compound; symmetry; functional; remark; highest phonon wavenumber at q = 0 (without LO–TO splitting) [1/cm]
Pb2As2S3Po2; P-3m1; LDA; without LO-TO splitting; 243
Mg5HgSSe5; R3; PET-MAD-S 1.6 (machine-learned potential); without LO-TO splitting; 315
Au2CdGeTe4; I-42m; PET-OMat-S (machine-learned potential); without LO-TO splitting; 194
NaTlGeF6; F-43m; GGA-PBEsol; without LO-TO splitting; 590